At the r2SCAN+rVV10 level, amorphous Ta68Al32 oxide (remark: a learned potential made the glass) shows a harmonic specific heat at 500 K of 0.411 J/(g K) and a harmonic specific heat at 600 K of 0.428 J/(g K).
At the r2SCAN+rVV10 level, a-SiO₂-BaO-TiO₂ (molar ratio 50:33:17) (remark: a learned potential made the glass) shows a harmonic specific heat at 100 K of 0.220 J/(g K), a harmonic specific heat at 150 K of 0.311 J/(g K), a harmonic specific heat at 200 K of 0.382 J/(g K), a harmonic specific heat at 250 K of 0.439 J/(g K), a harmonic specific heat at room temperature of 0.485 J/(g K) and a harmonic specific heat at 400 K of 0.551 J/(g K).
According to r2SCAN+rVV10, amorphous Si36La14Te50 oxide (remark: a learned potential made the glass) has a harmonic specific heat at 100 K of 0.196 J/(g K), a harmonic specific heat at 150 K of 0.277 J/(g K), a harmonic specific heat at 200 K of 0.338 J/(g K), a harmonic specific heat at 250 K of 0.386 J/(g K), a harmonic specific heat at room temperature of 0.423 J/(g K) and a harmonic specific heat at 400 K of 0.475 J/(g K).
At the r2SCAN+rVV10 level, amorphous Hf67Sc33 oxide (remark: a learned potential made the glass) shows a harmonic specific heat at 500 K of 0.387 J/(g K) and a harmonic specific heat at 600 K of 0.400 J/(g K).
According to r2SCAN+rVV10, a-In₂O₃-Ga₂O₃-ZnO (31.9 mol% Ga₂O₃ and 27.6 mol% ZnO, balance In₂O₃) (remark: a learned potential made the glass) has a harmonic specific heat at 500 K of 0.483 J/(g K) and a harmonic specific heat at 600 K of 0.497 J/(g K).
At the r2SCAN+rVV10 level, a-Se₆₀As₂₂In₁₈ (remark: a learned potential made the glass) shows a harmonic specific heat at 100 K of 0.214 J/(g K), a harmonic specific heat at 150 K of 0.251 J/(g K), a harmonic specific heat at 200 K of 0.268 J/(g K), a harmonic specific heat at 250 K of 0.277 J/(g K), a harmonic specific heat at room temperature of 0.282 J/(g K) and a harmonic specific heat at 400 K of 0.288 J/(g K).
At the r2SCAN+rVV10 level, a-AlO₀.₇N₀.₅₃ (remark: a learned potential made the glass) shows a harmonic specific heat at 500 K of 1.01 J/(g K) and a harmonic specific heat at 600 K of 1.06 J/(g K).
According to r2SCAN+rVV10, a-Hf₀.₅₄Al₀.₄₆O₀.₈₁N₀.₆₄ (remark: a learned potential made the glass) has a harmonic specific heat at 500 K of 0.404 J/(g K) and a harmonic specific heat at 600 K of 0.421 J/(g K).
According to r2SCAN+rVV10, amorphous Zr35Te65 oxide (remark: a learned potential made the glass) has a harmonic specific heat at 100 K of 0.184 J/(g K), a harmonic specific heat at 150 K of 0.263 J/(g K), a harmonic specific heat at 200 K of 0.321 J/(g K), a harmonic specific heat at 250 K of 0.364 J/(g K), a harmonic specific heat at room temperature of 0.395 J/(g K) and a harmonic specific heat at 400 K of 0.435 J/(g K).
At the r2SCAN+rVV10 level, amorphous Si62Mg17Y11Al10 oxynitride with 56% N (remark: a learned potential made the glass) shows a harmonic specific heat at 500 K of 0.874 J/(g K) and a harmonic specific heat at 600 K of 0.928 J/(g K).
According to r2SCAN, a-Fe₅₁Ge₄₉ (remark: a learned potential made the glass; some cells are partly ordered) has a harmonic specific heat at 100 K of 0.244 J/(g K), a harmonic specific heat at 150 K of 0.308 J/(g K), a harmonic specific heat at 200 K of 0.339 J/(g K), a harmonic specific heat at 250 K of 0.356 J/(g K), a harmonic specific heat at room temperature of 0.365 J/(g K) and a harmonic specific heat at 400 K of 0.376 J/(g K).
According to r2SCAN+rVV10, a-TiO₂-Ta₂O₅-Lu₂O₃ (molar ratio 83.7:12.2:4.1) (remark: a learned potential made the glass) has a harmonic specific heat at 500 K of 0.571 J/(g K) and a harmonic specific heat at 600 K of 0.592 J/(g K).
According to r2SCAN+rVV10, a-Ge₃₀S₅₀Te₂₀ (remark: a learned potential made the glass) has a harmonic specific heat at 100 K of 0.226 J/(g K), a harmonic specific heat at 150 K of 0.285 J/(g K), a harmonic specific heat at 200 K of 0.321 J/(g K), a harmonic specific heat at 250 K of 0.342 J/(g K), a harmonic specific heat at room temperature of 0.356 J/(g K) and a harmonic specific heat at 400 K of 0.371 J/(g K).
At the r2SCAN level, Ni₅₆B₂₃Mo₂₁ amorphous alloy (remark: a learned potential made the glass) shows a harmonic specific heat at 100 K of 0.201 J/(g K), a harmonic specific heat at 150 K of 0.281 J/(g K), a harmonic specific heat at 200 K of 0.331 J/(g K), a harmonic specific heat at 250 K of 0.363 J/(g K), a harmonic specific heat at room temperature of 0.384 J/(g K) and a harmonic specific heat at 400 K of 0.409 J/(g K).
At the r2SCAN+rVV10 level, a-B₆₁C₃₁N₈ (1.539 g/cc) (remark: a learned potential made the glass) shows a harmonic specific heat at 500 K of 1.55 J/(g K) and a harmonic specific heat at 600 K of 1.70 J/(g K).
According to r2SCAN+rVV10, amorphous Si39Ge26Te35 (remark: a learned potential made the glass) has a harmonic specific heat at 500 K of 0.322 J/(g K) and a harmonic specific heat at 600 K of 0.326 J/(g K).
At the r2SCAN+rVV10 level, amorphous Si30Sn27Ga23In20 oxide (remark: a learned potential made the glass) shows a harmonic specific heat at 100 K of 0.185 J/(g K), a harmonic specific heat at 150 K of 0.277 J/(g K), a harmonic specific heat at 200 K of 0.350 J/(g K), a harmonic specific heat at 250 K of 0.407 J/(g K), a harmonic specific heat at room temperature of 0.451 J/(g K) and a harmonic specific heat at 400 K of 0.512 J/(g K).
According to r2SCAN, Co₇₆Cr₁₂P₁₂ amorphous alloy (remark: a learned potential made the glass) has a harmonic specific heat at 100 K of 0.239 J/(g K), a harmonic specific heat at 150 K of 0.327 J/(g K), a harmonic specific heat at 200 K of 0.373 J/(g K), a harmonic specific heat at 250 K of 0.399 J/(g K), a harmonic specific heat at room temperature of 0.415 J/(g K) and a harmonic specific heat at 400 K of 0.432 J/(g K).
At the r2SCAN+rVV10 level, a-TiO₂-Nb₂O₅-Ta₂O₅ (molar ratio 85.1:11.5:3.4) (remark: a learned potential made the glass) shows a harmonic specific heat at 100 K of 0.214 J/(g K), a harmonic specific heat at 150 K of 0.343 J/(g K), a harmonic specific heat at 200 K of 0.445 J/(g K), a harmonic specific heat at 250 K of 0.522 J/(g K), a harmonic specific heat at room temperature of 0.578 J/(g K) and a harmonic specific heat at 400 K of 0.652 J/(g K).
At the r2SCAN+rVV10 level, amorphous B36N27H21Si16 at 2.786 g/cm³ (remark: a learned potential made the glass; the glass is under strong stress) shows a harmonic specific heat at 500 K of 1.32 J/(g K) and a harmonic specific heat at 600 K of 1.46 J/(g K).
At the r2SCAN+rVV10 level, a-In₂O₃-Al₂O₃-Ga₂O₃-SnO₂ (molar ratio 57.9:15:14:13.1) (remark: a learned potential made the glass) shows a harmonic specific heat at 500 K of 0.476 J/(g K) and a harmonic specific heat at 600 K of 0.492 J/(g K).
At the r2SCAN+rVV10 level, a-TiO₂-Ta₂O₅-TeO₂ (molar ratio 25.8:12.4:61.8) (remark: a learned potential made the glass) shows a harmonic specific heat at 100 K of 0.172 J/(g K), a harmonic specific heat at 150 K of 0.247 J/(g K), a harmonic specific heat at 200 K of 0.305 J/(g K), a harmonic specific heat at 250 K of 0.349 J/(g K), a harmonic specific heat at room temperature of 0.381 J/(g K) and a harmonic specific heat at 400 K of 0.423 J/(g K).
According to r2SCAN, Fe₇₄B₁₅Nb₁₁ amorphous alloy (remark: a learned potential made the glass) has a harmonic specific heat at 100 K of 0.224 J/(g K), a harmonic specific heat at 150 K of 0.311 J/(g K), a harmonic specific heat at 200 K of 0.362 J/(g K), a harmonic specific heat at 250 K of 0.393 J/(g K), a harmonic specific heat at room temperature of 0.412 J/(g K) and a harmonic specific heat at 400 K of 0.435 J/(g K).
According to r2SCAN+rVV10, amorphous Zr57Mg29La14 oxide (remark: a learned potential made the glass) has a harmonic specific heat at 100 K of 0.187 J/(g K), a harmonic specific heat at 150 K of 0.296 J/(g K), a harmonic specific heat at 200 K of 0.380 J/(g K), a harmonic specific heat at 250 K of 0.440 J/(g K), a harmonic specific heat at room temperature of 0.483 J/(g K) and a harmonic specific heat at 400 K of 0.537 J/(g K).